Calculated properties

amorphous indium-zinc oxide (1:3 In:Zn), O atom (bonded to 1 In and 3 Zn; to 1 In and 4 Zn without the defect; 3.40 Å from the defect) at an O vacancy holding one H (charge -1; as H on metal; the missing O was bonded to 4 Zn; nearest metals Zn at 1.3 Å, Zn at 1.7 Å, Zn at 1.7 Å, Zn at 2.8 Å and In at 3.3 Å) / r2SCAN meta-GGA (remark: not checked against measurements; a learned potential made the glass; it may ionize in a larger cell; metals trap two of the electrons, and in HSE06 such forms are almost never as stable as charge +1; includes a lasting rearrangement of the glass; without the cell's charged background, about 0.2 eV higher per unit of positive charge; with the core hole its sign may differ) / initial-state O 1s binding-energy shift (relative to its element's mean in the defect-free film) -0.10 eV / initial-state O 1s binding-energy shift (relative to the same atom without the defect) -0.45 eV
amorphous indium-gallium oxide (3:1 In:Ga), O atom (bonded to 3 In; to 4 In without the defect; 1.84 Å from the defect) at interstitial H (charge +1; as a hydroxyl; nearest metals In at 2.6 Å, In at 2.7 Å, In at 2.8 Å, In at 2.9 Å and In at 3.0 Å) / r2SCAN meta-GGA (remark: not checked against measurements; a learned potential made the glass; includes a lasting rearrangement of the glass; without the cell's charged background, about 0.2 eV higher per unit of positive charge; with the core hole its sign may differ) / initial-state O 1s binding-energy shift (relative to its element's mean in the defect-free film) 0.12 eV / initial-state O 1s binding-energy shift (relative to the same atom without the defect) 0.04 eV
InGaZnO4 (amorphous, low density, 5.24 g/cm³), O atom (bonded to 2 In and 1 Ga; to 1 In, 1 Ga and 1 Zn without the defect; 3.19 Å from the defect) at an O vacancy (charge +2; the missing O was bonded to 2 In and 2 Zn; nearest metals In at 2.0 Å, Zn at 2.2 Å, Zn at 2.3 Å, Ga at 3.4 Å and Ga at 3.8 Å) / r2SCAN meta-GGA (remark: not checked against measurements; a learned potential made the glass; includes a lasting rearrangement of the glass; without the cell's charged background, about 0.2 eV higher per unit of positive charge; with the core hole its sign may differ) / initial-state O 1s binding-energy shift (relative to its element's mean in the defect-free film) 0.01 eV / initial-state O 1s binding-energy shift (relative to the same atom without the defect) 0.42 eV
amorphous indium-zinc oxide (1:1 In:Zn), O atom (bonded to 4 In; 3.50 Å from the defect) at an O vacancy (charge +2; the missing O was bonded to 4 In; nearest metals In at 1.8 Å, In at 2.3 Å, In at 2.7 Å, In at 2.7 Å and In at 3.4 Å) / r2SCAN meta-GGA (remark: not checked against measurements; a learned potential made the glass; the structure isn't a minimum in HSE06; includes a lasting rearrangement of the glass; without the cell's charged background, about 0.2 eV higher per unit of positive charge; with the core hole its sign may differ) / initial-state O 1s binding-energy shift (relative to its element's mean in the defect-free film) 0.14 eV / initial-state O 1s binding-energy shift (relative to the same atom without the defect) -0.12 eV
amorphous indium-gallium oxide (1:1 In:Ga), O atom (bonded to 2 In and 1 Ga; to 4 In without the defect; 1.97 Å from the defect) at an O vacancy (charge +2; the missing O was bonded to 1 In and 2 Ga; nearest metals Ga at 1.8 Å, In at 2.3 Å, Ga at 2.7 Å, Ga at 2.8 Å and In at 3.2 Å) / r2SCAN meta-GGA (remark: not checked against measurements; a learned potential made the glass; includes a lasting rearrangement of the glass; without the cell's charged background, about 0.2 eV higher per unit of positive charge; with the core hole its sign may differ) / initial-state O 1s binding-energy shift (relative to its element's mean in the defect-free film) -0.10 eV / initial-state O 1s binding-energy shift (relative to the same atom without the defect) 0.11 eV
amorphous gallium-zinc oxide (5:1 Ga:Zn), O atom (bonded to 2 Ga and 1 Zn; 3.50 Å from the defect) at an O vacancy (charge +2; the missing O was bonded to 3 Ga; nearest metals Ga at 2.3 Å, Ga at 2.3 Å, Ga at 2.6 Å, Ga at 2.8 Å and Ga at 3.5 Å) / r2SCAN meta-GGA (remark: not checked against measurements; a learned potential made the glass; without the cell's charged background, about 0.2 eV higher per unit of positive charge; with the core hole its sign may differ) / initial-state O 1s binding-energy shift (relative to its element's mean in the defect-free film) 0.16 eV / initial-state O 1s binding-energy shift (relative to the same atom without the defect) -0.14 eV
amorphous In-Ga oxide (In:Ga = 2:1), O atom (bonded to 2 In and 1 Ga; 2.69 Å from the defect) at interstitial H (charge -1; as H on metal; nearest metals Ga at 1.5 Å, Ga at 2.6 Å, Ga at 2.9 Å, In at 2.9 Å and In at 3.3 Å) / r2SCAN meta-GGA (remark: not checked against measurements; a learned potential made the glass; usually not the lowest form at this charge; includes a lasting rearrangement of the glass; without the cell's charged background, about 0.2 eV higher per unit of positive charge; with the core hole its sign may differ) / initial-state O 1s binding-energy shift (relative to its element's mean in the defect-free film) -0.56 eV / initial-state O 1s binding-energy shift (relative to the same atom without the defect) -0.21 eV
amorphous In-Ga-Zn-O (In:Ga:Zn = 2:2:1), O atom (bonded to 1 In and 2 Zn; 1.82 Å from the defect) at interstitial H (charge -1; as a hydroxyl; nearest metals Zn at 2.5 Å, In at 2.6 Å, In at 2.6 Å, Zn at 2.9 Å and Ga at 3.0 Å) / r2SCAN meta-GGA (remark: not checked against measurements; a learned potential made the glass; metals trap two of the electrons, and in HSE06 such forms are almost never as stable as charge +1; includes a lasting rearrangement of the glass; without the cell's charged background, about 0.2 eV higher per unit of positive charge; with the core hole its sign may differ) / initial-state O 1s binding-energy shift (relative to its element's mean in the defect-free film) -0.48 eV / initial-state O 1s binding-energy shift (relative to the same atom without the defect) 0.25 eV